bare tetragonal SrTiO3(001), SrO-ended, etch step CH2F2(g) → CH2F (on 1 O and 1 Sr) + F (on 2 Sr), with the surface's Ti-O and Sr-O parted (CH2F2 breaking its C-F bond), 1.21 nm² cell
functional: transition-state theory on rev-vdW-DF2//r2SCAN+rVV10
remark: not checked against measurements
common logarithm of the reaction frequency per free site in s⁻¹ at 25 °C, gas supplied at 1 Torr: -19.9
common logarithm of the reaction frequency per free site in s⁻¹ at 250 °C, gas supplied at 1 Torr: -10.6
common logarithm of the reaction frequency per free site in s⁻¹ at 600 °C, gas supplied at 1 Torr: -5.4
log10 of the rate coefficient in s⁻¹ for crossing the activation barrier from the adsorbed state, 25 °C: -16.3
log10 of the rate coefficient in s⁻¹ for crossing the activation barrier from the adsorbed state, 250 °C: -4.0
log10 of the rate coefficient in s⁻¹ for crossing the activation barrier from the adsorbed state, 600 °C: 2.6

single Zr atom on freestanding 1T-TiS2 monolayer with one S vacancy in the top S layer
functional: r2SCAN+rVV10
remark: this method missed its lab check; the atom pulls one of the sheet's from its place; a lower state that displaces an atom of the sheet isn't counted
depth of the deepest binding site below the free-atom energy (positive if bound): 6.17 eV
ΔE at the most stable site vs. bulk Zr: -0.21 eV
ΔE at the most stable site, relative to an adatom on the defect-free sheet: 0.21 eV

oxidation of the Si–H bond of SiF3-H in aqueous H2O2/NH3 solution, 1 mol dm⁻³ preassociated etchant, 3 further water molecules treated explicitly, oxidation in more than one elementary step
functional: ωB97M-V/SMD//B3LYP-D4
remark: this method missed its lab check
electronic energy of the first intermediate (adduct) relative to the separated reactants: -87.0 kJ mol⁻¹
relative electronic energy of TS2 (Si–O bond forming, separated reactants = 0): -68.8 kJ mol⁻¹
ΔE_elec of INT2 (adduct) vs. separated reactants: -83.7 kJ mol⁻¹
electronic energy change from the isolated reactants to the product complex: -559.5 kJ mol⁻¹

initially bare Si(100), with buckled dimers (p(2×2)), after adding 10.2 Cl per nm², one impact of a neutral 5 eV H atom, incident along the normal, aimed at a point 0.1 Å from the highest Si atom, on a line that passes 1.85 Å from Cl 1.0 Å above the top and 0.10 Å from Si at the top, slab at 0 K, at the moment of the greatest force on the projectile
functional: r2SCAN
remark: not checked against measurements; one trajectory, not a mean
P.E. w.r.t. the resting slab and a non-interacting projectile: 4.74 eV

clean TiO2(110) (rutile), ligand transfer O* + Hhfac → O-H* + hfac*, which hands hfac to a top Ti atom (originally bonded to 5 O), lateral cell area of 1.15 nm²
functional: transition-state theory on rev-vdW-DF2//r2SCAN+rVV10
remark: not checked against measurements; sensitive to the slab's thickness
log10 of the rate coefficient in s⁻¹ for crossing the activation barrier from the adsorbed state, 150 °C: 10.7
log10 of the rate coefficient in s⁻¹ for crossing the activation barrier from the adsorbed state, 250 °C: 11.1
log10 of the rate coefficient in s⁻¹ for crossing the activation barrier from the adsorbed state, 350 °C: 11.4

water attack facilitated by NH3(aq) on the SiN_x model cluster Si(NH2)F2-NHSiH3 with rupture of the Si–N bond, 3 added explicit waters, c(etchant) = 1 mol/L, along the associative path
functional: PBE0-D3(BJ)/SMD//B3LYP-D4
remark: this method missed its lab check; ωB97M-V's Si-N barriers are far below those from measured etch rates
Δ‡G at 25 °C (greatest increase from the reactants or any preceding local minimum): 45.5 kJ mol⁻¹
log10 of the pseudo-first-order Eyring rate constant per bond in s⁻¹ at 25 °C and 1 mol/L etchant: 4.8

the aqueous conversion of [Mn(C3H2O4)(OH)(H2O)3]⁻ (trigonal bipyramidal, sextet, ligand bound by 1 carboxyl O) to [Mn(C3H2O4)(OH)(H2O)2]⁻ (trigonal bipyramidal, sextet, ligand bound by 2 carboxyl O), balanced by liquid water; ligand, in any protonation state: malonate
functional: LC-ωPBE-D3(BJ)/SMD//B3LYP-D4 with no outer waters
remark: not checked against measurements
standard Gibbs energy change at 25 °C: -20.7 kJ mol⁻¹

a-SiOCN (11 at.% H, Si40O40N18C10H14 supercell), reaction Si-C + HCl → Si-Cl + H-C of one molecule with one Si-C bond, attack on Si bonded to 2 O and 2 C, cleaving one typical 1.88 Å bond to C that carries 2 H and 2 Si, at 106°, 107° and 120° to that bond
functional: transition-state theory on r2SCAN+rVV10
remark: not checked against measurements; the glass is a bond-switching model; no tunnelling or back reaction
log₁₀ A (pre-exponential factor A in s⁻¹, with zero-point correction, 25 °C): 13.6
log10 of the rate constant in s⁻¹ from the pre-reaction complex at 400 °C: -2.2
log₁₀ of the pseudo-first-order rate constant per bond in s⁻¹, in equilibrium with gas at 1 bar and 400 °C: -6.0
log₁₀ A (pre-exponential factor A in s⁻¹, with zero-point correction, 400 °C): 13.0
log10 of the rate constant in s⁻¹ from the pre-reaction complex at 900 °C: 4.1
log₁₀ of the pseudo-first-order rate constant per bond in s⁻¹, in equilibrium with gas at 1 bar and 900 °C: -0.9

hydroxylated α-Al2O3(0001) (15.3 bridging OH nm⁻²), reaction O-H* + (O)2SiH2* → (O)3SiH* + H2 (later ligand exchange; following O-H* + SiH2Cl2 → O-SiH2Cl* + HCl and then O-H* + O-SiH2Cl* → (O)2SiH2* + HCl; the grafted Si is bonded to two O of the surface), periodic cell with a 1.37 nm² cross section
functional: r2SCAN+rVV10
dTS(H-H) for the new bond: 1.63 angstrom
saddle-point distance R(Si···O) of the bond formed in the reaction: 1.77 angstrom
TS bond length of the scissile O-H bond: 0.99 angstrom
TS bond length of the scissile Si-H bond: 1.58 angstrom
lower limit of the transition-state imaginary vibrational frequency: 532 cm⁻¹

Ga vacancy decorated with H near the interface of a Si3N4 overlayer on the polar faces of Al0.25Ga0.75N, 3.2 Å into Al0.25Ga0.75N from its metal-face (0001) plane, which forms interface 1 with Si3N4
functional: HSE06
remark: one site in one model; the defect moves or rebonds away from this site; this method missed its lab check
Fermi contact coupling of 69Ga at the atom carrying the most spin, charge state +3: 247.5 MHz

the reaction MoI2* + H* → MoI* + HI* on Mo(111)
functional: harmonic transition-state theory on rev-vdW-DF2
remark: this method missed its lab check on barriers
log10 of the forward rate constant in site⁻¹ s⁻¹ at 200 °C and unit coverages: -12.9
log10 of the forward rate constant in site⁻¹ s⁻¹ at 300 °C and unit coverages: -8.4
log10 of the forward rate constant in site⁻¹ s⁻¹ at 400 °C and unit coverages: -5.2
base-10 logarithm of the per-site reverse rate constant in s⁻¹ at 300 °C and unit coverages: 12.4

hexagonal lanthanum oxide, Si atom occupying a La lattice site next to a N atom occupying an O lattice site (Si_La–N_O), charge -2, on the O site with 6 La at 2.73 Å, atom: Si with 2 O at 1.76 Å, 1 N at 1.81 Å and 4 La at 3.20 to 3.25 Å, part of the defect
functional: PBEsol ΔSCF on r2SCAN geometries
remark: such values missed their lab check; the frozen core may make Si's shifts 10 to 20% too large
Si 2p XPS chemical shift vs. Si on the La site (q = +1): -2.12 eV

InSb (F-43m) with C on 1.56% of the Sb sites (2.3×10²⁰ cm⁻³), periodic array of neutral dopants, at the undoped r2SCAN+rVV10 lattice
functional: r2SCAN
remark: not checked against measurements
mean stress-free linear lattice strain: -0.380 %
relative change in lattice parameter per unit dopant concentration: -16.84 Å³
theoretical bandgap shift caused solely by the dopants' lattice strain: 0.069 eV

OH-terminated α-cristobalite SiO2(101) with 4.9 single Si-OH groups per nm², band of the O-H stretch of weakly hydrogen-bonded OH bonded to Si (2 modes per cell) at the reacting site after the step O-H* + SiMe3(NMe2) → O-SiMe3* + HNMe2, lateral cell size 1.6 nm²
functional: r2SCAN+rVV10
remark: the product may have lower forms
mean length of the bonds involved in the stretch: 0.963 angstrom
Cartesian interatomic force constant along the bond: 49.0 eV/Å²
hydrogen-bond length from H to C or O: 2.54 angstrom

layered hexagonal (held flat) AlN with Ca on 16.7% of the cation sites and Si on 16.7% of the cation sites, clamped to the wurtzite phase's (0001) plane at +1% biaxial strain, one quasi-random Al32Ca8Si8N48 cell
functional: HSE06 on r2SCAN+rVV10 geometries
remark: this method missed its lab check
theoretical band gap (counting any defect levels): 3.7 eV

Cu substituting for Sc at the Σ3 (112)[1-10] symmetric tilt grain boundary in L12 Al3Sc, 0.61 solute atoms per nm²
functional: r2SCAN
smallest distance between an copper atom and any aluminum atom: 2.65 angstrom
smallest distance between an copper atom and any scandium atom: 2.92 angstrom
Bader charge on the copper solute: -0.90 e
expansion normal to the boundary relative to the clean boundary: -0.01 angstrom

HfZrO4 (HZO) [Pc], interstitial H atom next to an Y atom occupying a Zr lattice site (H_i–Y_Zr), overall spin moment 0 μB when the defect charge is 0, 1 μB when it is -1
functional: DD-r2SCAN
remark: one charge is never the lowest (negative U); such values missed their lab check
vertical optical ionization energy, electron to the conduction band, initial charge state -1: 1.78 eV

4H-silicon carbide, interstitial F atom next to a Be atom occupying a Si lattice site (F_i–Be_Si), 4H polytype, charge 0, Cs symmetry, local vibrational mode: the only one
functional: r2SCAN
remark: may lie within the host's longitudinal optical band
harmonic vibrational frequency: 1006 cm⁻¹

Hf0.5Zr0.5O2 (Pca2₁) doped with Ti at 12.5% of the cation sublattice, (001) film, -2% biaxial strain, Hf14Zr14Ti4O64 SQS cell, homogeneous polarization switching with polar and spacer layers interchanged
functional: r2SCAN+rVV10
remark: this method missed its lab check; real films switch at far lower fields
intrinsic coercive field for forward switching, from the steepest slope of the energy path: 15.9 MV/cm
homogeneous-switching coercive field from the path's steepest slope, backward: 15.3 MV/cm

ZnO in the NaCl (B1) structure with 4.17% zirconium on the metal sites and compensating metal vacancies on 4.17% of them, fully relaxed Zn44Zr2O48 supercell, one special quasi-random structure
functional: HSE06 on r2SCAN+rVV10 geometries
remark: the same calculation in r2SCAN+rVV10 missed its lab check
relative energy (wurtzite phase = 0): 177.0 meV per formula unit

unfunctionalized RuAl(110), ordered monolayer of the amine C8H19N (R-NH2 → RNH2*, R = octyl), 3.19 molecules/nm², 2 per cell
functional: r2SCAN+rVV10 on rev-vdW-DF2 geometries
remark: this kind of calculation missed its lab check; r2SCAN+rVV10's magnetism here may be an artefact; such changes were mostly too negative
work function change upon coating: -2.38 eV

(V_N + S) near the interface of polar-oriented GaN with overlying Si3N4, 1.4 Å into the GaN from its (0001) gallium-face interface with Si3N4 (interface 1)
functional: HISS
remark: one site in one model; a lower state of another sort isn't counted; not checked against measurements
energy required to remove the S atom to a free neutral atom at fixed defect charge -1: 3.46 eV
Eb vs. free S atom (EF = Ec of GaN, > 0 if bound): 4.09 eV

an O vacancy near the interface of HfO2 on Ga-terminated GaAs(001), 5.7 Å into the amorphous HfO2 from interface 2, the lower cation-terminated (001) face of GaAs against HfO2, at a site bonded to 3 Hf
functional: r2SCAN
remark: one site in one model; shallow levels aren't counted; includes a wider rearrangement of the stack; the defect moves or rebonds away from this site; a lower structure may be missing
lowest-energy charge state over the entire GaAs bandgap: 2 e

bilayer of GaSe-type Ga2SSe (Se-Ga-Ga-S from the bottom) on GaSe sliding from AbbA BccB to AbbA CaaC stacking, bottom-up stacking notation, uppercase anions, strained into a commensurate 1×1 cell
functional: optB86b-vdW
remark: not checked against measurements
in-plane lattice constant: 3.727 angstrom
change in the electrostatic potential discontinuity, top-side minus bottom-side vacuum: 48.0 mV
switchable 2D polarisation (half the magnitude of the change in vertical dipole per unit area): 0.212 pC/m